Computed values

We ran r²SCAN ΔSCF on r²SCAN+rVV10 geometries on an F atom (bonded to 2 Hf of the surface) of reacted F2 (split into F (on N) and F (on Hf)) on aminated monoclinic HfO2(001) slab with 3.8 NH2 and 3.8 OH per nm², both in bridge sites (adsorbate coverage of 0.95 per nm²) (remark: its lab check passed, but had no case like this; the surface is metastable, as it has a lower form; other products may be lower) and found that its F 1s core-level binding energy (CLBE, from the surface's pre-adsorption vacuum level, aligned to one measured peak) is 689.36 eV.
When a surface F atom (bonded to Al, and to Ga of the adsorbate; 0.1 Å below the adsorbate-free surface's top heavy atom) beside intact adsorbed GaMe3 on AlN(0001), with three F for every four top Al atoms (coverage 1.00 per nm²) is calculated with PBEsol ΔSCF on r²SCAN+rVV10 geometries (remark: its lab check passed, but had no case like this; the slab has an unscreened polarization field; the slab's own field lowers the top's lines by roughly 0.55 eV against the substrate's; at best metastable, as a reacted form is lower; a bond of the surface opens), the F 1s core-level binding energy (CLBE, from the surface's pre-adsorption vacuum level, aligned to one measured peak) is 692.10 eV.
We ran r²SCAN ΔSCF on r²SCAN+rVV10 geometries on an F atom (bonded to C; F-C 1.39 Å; one of 3 alike) of intact adsorbed hexafluorobutadiene on bare β-Si3N4 (0001) surface (adsorbate coverage of 0.67 per nm²) (remark: its lab check passed, but had no case like this; the surface is metastable, as it has a lower form; at best metastable, as a reacted form is lower) and found that its F 1s core-level binding energy (CLBE, from the surface's pre-adsorption vacuum level, aligned to one measured peak) is 692.11 eV.
We ran r²SCAN ΔSCF on HSE06 geometries on an added F atom (bonded to 1 Si at 1.57 Å; 4.2 Å into the amorphous SiO2 from the interface) at a Si dangling bond (backed by three O) with added F (charge 0; 4.0 Å into the amorphous SiO2 from the interface) in a stack of SiO2 on Si(001) (model 4) (remark: atoms' shifts narrowly missed their lab check; one small model of the interface) and found that its Si-VBM-referenced F 1s binding energy Eb with single-line calibration to experiment is 686.54 eV.